Calculated properties

PET-OMat-S (machine-learned potential) run on ordered InP0.5As0.5 (space group Pm), neutral antisite In on the P sublattice (site 2 of 3), 24-atom host supercell, chemical potentials taken from the elemental phases finished: defect formation energy = 2.00 eV
PBEsol run on VNi6In (space group P4/mmm), neutral N interstitial, 32-atom cell finished: density of states within about 0.4 eV of the Fermi level = 0.721 states/eV per atom
r2SCAN run on La2ZnO2 (space group I4/mmm), neutral Zn vacancy, 25-atom cell finished: mean outward shift of the defect site's first shell of neighbours = 0.003 Å, largest shift of a host atom = 0.075 Å
mBEEF run on Ca3BPO3 (space group P63/mmc), Ge-on-B substitution, 1-in-6 replacement (remark: doubtful: it includes the strain energy of another functional's geometry) finished: substitution energy = 4.62 eV
HSE06 run on Au4Ag7 (space group P-6m2), Pt-on-Au substitution (11-fold site), 1-in-16 replacement finished: density of states within about 0.4 eV of the Fermi level = 0.249 states/eV per atom
HSE06 run on SrLu2O4 (space group I41/amd), N substituting for O, 1 in 16 (remark: doubtful: it includes the strain energy of another functional's geometry) finished: substitution energy = 5.64 eV
PBEsol run on lacunar spinel V4GaS8 (0 0 1) (space group F-43m), 14.3 Å thick film finished: density of states within about 0.2 eV of the Fermi level = 0.607 states/eV per atom
r2SCAN run on Ca4Zn3In (1 0 0) (space group I4/mmm), 5.2 Å thick film finished: density of states within about 0.2 eV of the Fermi level = 0.522 states/eV per atom
LDA run on ordered Mg0.5Hg0.5S, (010) film, slab thickness of about 9 Å, indexed in the ordered cell, Hg atoms nearest the surface replaced with Cd finished: electron affinity = 4.62 eV
MACE-MPA-0 (machine-learned potential) run on ordered Sn0.25Ge0.6875Si0.0625 (space group P3m1), neutral Sn vacancy (site 2 of 4), 48-atom host supercell, chemical potentials taken from the elemental phases finished: defect formation energy = -0.38 eV
r2SCAN run on Ti2CrN3 (space group P-3m1), neutral Cr vacancy, 48-atom simulation cell finished: mean outward shift of the defect site's first shell of neighbours = 0.094 Å, largest shift of a host atom = 0.104 Å
r2SCAN+D3(BJ) run on W4MoO12 (space group I4/mmm), neutral O interstitial, 34-atom cell, from the pure elements (remark: doubtful: it includes the strain energy of another functional's geometry) finished: defect formation energy = -1.20 eV